According to HISS, a (001)-oriented film of ZrTa8Nb2 (slab thickness of about 7 Å, indexed in the ordered cell, Ta atoms nearest the surface replaced with Hf) has a work function of 3.6 eV. According to hybrid DFT (HSE06), the (001) surface of tetragonal Ca4Mg (space group P-42_1c) (7.7 Å thick film) (remark: doubtful: the k-mesh, or the interpolation on it, may be too coarse) has a work function of 2.7 eV. According to BEEF-vdW, the (001) surface of tetragonal Co2Cu2Al (space group I4/mmm) (21.3 Å thick film) has a work function of 4.7 eV. According to OFR2, the (100) surface of Ca2Zn3 (space group P4/mbm) (14.1 Å film) has a work function of 2.7 eV. According to DFT (r2SCAN), the (100) surface of tetragonal Co2NiAg (space group I4/mmm) (7.1 Å thick film) has a work function of 4.4 eV. At the r²SCAN+SOC level, a two-dimensional structure of Zr2TaSnSe8 shows a work function of 5.5 eV. According to DFT (LDA), the (110) surface of orthorhombic Zr2Co3Si4 (space group Cmce) (7.2 Å thick film) has a work function of 4.6 eV. At the hybrid DFT (HSE06) level, the (11-20) surface of hexagonal Y4InSnC2 (space group P-6m2) (5.4 Å thick film) (remark: doubtful) shows a work function of 2.9 eV. According to HISS, the (100) surface of tetragonal Ti3GaC (space group P4/mbm) (11.6 Å thick film) has a work function of 2.6 eV. At the HSEsol level, the (110) surface of tetragonal Ta2MoMn (space group P4/mmm) (11.0 Å thick film) shows a work function of 4.8 eV. According to hybrid DFT (HSE06), the (10-10) surface of rhombohedral MgSc4PtCu2 (space group R-3m) (5.4 Å thick film) has a work function of 3.3 eV. According to HSEsol, the (100) surface of ThIrSi3 (space group I4mm) (4.2 Å film) has a work function of 4.6 eV. According to DFT (r2SCAN), the (110) surface of TaAu2Cu (space group P4mm) (10.1 Å film) has a work function of 4.6 eV. According to DFT-PBEsol, the (111) surface of L12 Pt3Sn (9.3 Å thick film) has a work function of 5.2 eV. According to hybrid DFT (HSE06), the (10-10) surface of Co5Al (space group P-62m) (3.7 Å film) (remark: doubtful: the cells may be in different spin or electronic states, so their differences needn't come from the stated change) has a work function of 4.0 eV. According to DFT (LDA), the (010) surface of orthorhombic HfZr3NbN5 (space group Imm2) (9.0 Å thick film) has a work function of 2.8 eV. According to DFT-PBEsol, the (001) surface of monoclinic Ni3Ge4 (space group C2/m) (4.7 Å thick film) has a work function of 4.6 eV. At the TM level, a (100)-oriented film of YbRu2Si2 (approx. thickness 8 Å, Au instead of the outermost Ru) shows a work function of 4.3 eV. At the DFT (r2SCAN) level, the (001) surface of Mg5Ga2 (space group C2/c) (9.1 Å film) shows a work function of 3.8 eV. According to BEEF-vdW, the (10-10) surface of trigonal Fe2Co2PtNi (space group P-3m1) (10.5 Å thick film) has a work function of 4.4 eV. According to DFT-PBEsol, the (11-20) surface of rhombohedral Ni2Cu4Al (space group R3m) (6.4 Å thick film) has a work function of 4.5 eV. According to DFT (LDA), the (11-20) surface of trigonal NiSiP2 (space group P3m1) (3.4 Å thick film) has a work function of 5.3 eV. According to DFT (r2SCAN), a (10-10)-oriented film of Nb4V2C3 (thickness ≈ 9 Å, indexed as {11-20} in the underlying hexagonal cell) has a work function of 3.4 eV. At the DFT (r2SCAN) level, the (10-10) surface of trigonal ZrNi3Zn2 (space group P-3m1) (3.6 Å thick film) shows a work function of 3.4 eV.